Calculated properties

Task: estimate the DFT (PBEsol) result for a sheet of SnPt2S2Se4.
Answer: formation energy per atom -0.41 eV atom⁻¹

Q: What does DFT (PBE) give for ordered InAs0.5P0.5 in P-4m2?
A: The mixing energy relative to InAs and InP in the F-43m structure is 6.989 meV/atom.

Task: estimate the DFT (PBE) result for the AuCu3Sn4 (10-10) surface in P-3m1 (11.0 Å thick layer).
Answer: density of states within about 0.2 eV of the Fermi energy 0.470 states/eV per atom

Q: What does DFT (PBEsol) give for a (110) film of Ta (about 14 Å thick)?
A: The cell parameter a is 3.283 Å, the b-axis lattice constant is 4.643 Å, the mean nearest-neighbour (NN) spacing is 2.790 Å and the separation of the outermost nuclei along the surface normal is 11.41 Å.